Calculations on Si: the Si(001) surface with 1 Al and 3 N added, structure 8fa6b6 with PBEsol yield a total energy change from the initial state of -0.14 eV.